Simulation summary

[HSE06@PBE] In3GaO6 (space group R3), +1.5% biaxial strain in the (0001) plane: calculated lowest direct bandgap = 2.914 eV